Calculations on TlSbSiO5(0001) (space group R-3, No. 148) (another cut) with r2SCAN+rVV10 yield an E_surf of 0.1 J/m^2.